a free-standing (011) film of 4 cation layers cut from polar orthorhombic (Pca21) Hf0.5Zr0.5O2, polar axis c, Hf and Zr in alternate planes, with 3 H2O taken up on each face and 1 × (H⁺ taken off on the positive face and H⁺ added on the negative face) per 37 Å² cell | r2SCAN+rVV10 (remark: the same calculation in HSE06 missed its lab check; sensitive to the arrangement of H; the k-mesh can miss a band edge) | bulk-referenced IP on the positive side of the polarization: 6.87 eV | ionisation energy I from bulk Ev at the surface with negative bound charge: 6.04 eV
freestanding (001)-oriented HfO2 thin film 6 cation layers thick, cut from the ferroelectric orthorhombic Pca2_1 phase, polar axis c, 1×2 cell, with 2 × (OH⁻ added on the positive face and H⁺ added on the negative face) per 52 Å² cell | r2SCAN+rVV10 (remark: not checked against measurements; sensitive to the arrangement of H; the k-mesh can miss a band edge) | ionisation energy of the positively polarised face: 6.91 eV | IE of the P⁻ face: 5.83 eV | electron affinity of the positive polar surface: 2.72 eV | EA (negative polar face): 1.64 eV | computed band gap (counting any surface states): 4.2 eV
a free-standing (010) film of 3 cation layers cut from polar orthorhombic (Pca21) ZrO2, polar axis c, bare | r2SCAN+rVV10 (remark: the same calculation in HSE06 missed its lab check; it may have no barrier to the lower form; only metastable; the k-mesh can miss a band edge) | ionisation energy from the bulk band edge (face with the higher vacuum level): 7.79 eV | depth of the bulk valence band maximum below the lower of the two surface vacuum levels: 7.47 eV